Calculated properties

Task: estimate the r2SCAN meta-GGA result for a Fe_Au center in AuCoSr2N (No. 123) (substitution level 1/6) (remark: doubtful).
Answer: a-axis lattice constant 5.401 Å, length of lattice vector c 3.579 Å, average distance from the dopant site to its 14 nearest neighbors 3.454 Å and relative change in volume per atom 1.671 %

Q: What does r2SCAN meta-GGA give for AlAu2Sr2 (No. 12)?
A: The a-axis lattice constant is 11.91 Å, the b is 4.512 Å and the length of lattice vector c is 11.38 Å.

Task: estimate the r2SCAN meta-GGA result for a Ni_Nb center in AlB2-type NbB2 (substitution level 1/8).
Answer: a-axis lattice constant 3.084 Å, length of lattice vector c 3.331 Å, average distance from the dopant site to its 12 nearest neighbors 2.446 Å and relative change in volume per atom -0.405 %

Q: What does r2SCAN meta-GGA give for an In_Sn center in SnCdNa2Br6 (No. 146) (substitution level 1/4)?
A: The a-axis lattice constant is 7.317 Å, the length of lattice vector c is 19.82 Å, the average distance from the dopant site to its 6 nearest neighbors is 2.927 Å and the relative change in volume per atom is -0.515 %.

Q: What does r2SCAN meta-GGA give for a Bi_Sb center in anti-Th3P4-type Y4Sb3 (substitution level 1/12)?
A: The a-axis lattice constant is 9.218 Å, the average distance from the dopant site to its 8 nearest neighbors is 3.233 Å and the relative change in volume per atom is 0.490 %.

Task: estimate the r2SCAN meta-GGA result for a S_P center (site 1 of 2) in SrP (No. 189) (substitution level 1/18).
Answer: a-axis lattice constant 8.055 Å, length of lattice vector c 6.093 Å, mean shortest interatomic distance from the doping site 2.775 Å and relative change in volume per atom 0.138 %

Q: What does r2SCAN meta-GGA give for a Sn_Ge center (site 1 of 2) in Si4CGe3 (No. 115) (substitution level 1/12)?
A: The a-axis lattice constant is 3.720 Å, the length of lattice vector c is 10.65 Å, the average distance from the dopant site to its 4 nearest neighbors is 2.480 Å and the relative change in volume per atom is 1.739 %.

Q: What does r2SCAN meta-GGA give for Ge substituting for C (site 1 of 2) in ZrTa4C3 (P63/mmc) (5.56% Ge)?
A: The a-axis lattice constant is 3.165 Å, the length of lattice vector c is 25.79 Å, the average distance from the dopant site to its 6 nearest neighbors is 2.433 Å and the relative change in volume per atom is 2.047 %.